First-principles data

We ran DFT (r2SCAN) on sillenite Bi12GeO20 and found that its largest e33 over all crystal orientations is 1.25 C m⁻², its piezoelectric charge coefficient d33 along the direction of its maximum is 24.7 pC/N, its g33,max is 65.4 mV m/N, its largest shear component of the piezoelectric tensor dij is 42.8 pC/N, its hydrostatic piezoelectric coefficient dh is 0.0 pC/N and its max. k_t² is 4.7 %.

When Mg2TaN3 (space group Cmc21) is calculated with DFT (r2SCAN), the largest e33 over all crystal orientations is 1.56 C m⁻², the piezoelectric charge coefficient d33 along the direction of its maximum is 24.5 pC/N, the g33,max is 174.6 mV m/N, the largest shear component of the piezoelectric tensor dij is 27.9 pC/N, the hydrostatic piezoelectric coefficient dh is 6.0 pC/N and the max. k_t² is 15.4 %.

We ran DFT (PBEsol) on brownmillerite In2Sr2O5 (space group Ima2, no. 46) and found that its largest e33 over all crystal orientations is 0.94 C m⁻², its piezoelectric charge coefficient d33 along the direction of its maximum is 9.6 pC/N, its g33,max is 61.4 mV m/N, its largest shear component of the piezoelectric tensor dij is 15.1 pC/N, its hydrostatic piezoelectric coefficient dh is 0.3 pC/N and its max. k_t² is 3.6 %.